Simulation summary

aqueous cleavage of the Si-O bond in Si(OH)3-OH by H2O with help from NH3, associative pathway, 3 additional explicit waters, etchant concentration 1 mol/L; ωB97M-V/SMD//B3LYP-D4 (remark: this method missed its lab check); free energy of the product complex with respect to the isolated reactants at 25 °C 26.9 kJ mol⁻¹